Simulation summary

zinc lead sulfide Zn3PbS4 (Pm-3m)
functional: WC
theoretical band gap: 0.00 eV

calcium thallium iodide CaTlI3 (P21/m), 2D form, 2-layer slab
functional: HISS+SOC
theoretical band gap: 3.81 eV

SrPb2Te3 (P-3m1), (11-20) surface, 4.6 Å film
functional: sX-LDA
theoretical band gap: 2.34 eV

intermetallic Ca2PdCuAl4 (Amm2), (010) surface, t_film = 6.2 Å
functional: vdW-DF2
theoretical band gap: 0.00 eV

TlAt (Fm-3m), (001) surface, t_film = 10.5 Å
functional: DFT-HSE06
theoretical band gap: 2.58 eV

MgCd3S3Se (P3m1), (11-20) surface, t_film = 4.1 Å
functional: DFT-HSE06
theoretical band gap: 3.48 eV

intermetallic LaZn5Ga2 (Immm), (100) surface, t_film = 10.1 Å
functional: DFT-HSE06
theoretical band gap: 0.00 eV

intermetallic Mg6Ir2Ag (P-3m1), (0001) surface, t_film = 8.5 Å
functional: DFT-HSE06
theoretical band gap: 0.00 eV

intermetallic Mg7InSn2 (I4/mmm), (100) surface, t_film = 9.6 Å
functional: MS-B86bl
theoretical band gap: 0.00 eV

NiPS (P21/c), (001) surface, 10.9 Å film
functional: DFT-PBEsol
theoretical band gap: 0.00 eV

Li2BrI (I-42d), (110) surface, 10.7 Å film
functional: DFT (LDA)
theoretical band gap: 4.30 eV

calcium manganese chloride CaMnCl6 (C2)
functional: DFT-HSE06
theoretical band gap: 2.03 eV

intermetallic CaPt3Al2 (P6/mmm)
functional: DFT-PBEsol
theoretical band gap: 0.00 eV

Cs3AuO (P63/mmc)
functional: evGW@r2SCAN
theoretical band gap: 2.64 eV

intermetallic U4Ir4TlIn (P4/m)
functional: DFT-HSE06
theoretical band gap: 0.00 eV

intermetallic CaCo4In6 (I-42m)
functional: HISS
theoretical band gap: 0.00 eV